Calculated properties

r²SCAN+rVV10 gives an adsorbed Ir monomer on Ru(0001) stretched biaxially by 1.5% a distance to the nearest Ru atom (at its lowest site) of 2.40 Å, a height above the clean surface's outermost atom (at its lowest site) of 1.69 Å, a Bader charge (at its lowest site) of -0.36 e, a magnitude of its Hirshfeld spin moment (at its lowest site) of 0.00 μB and an energy in the hcp hollow less that in the fcc hollow of -0.336 eV.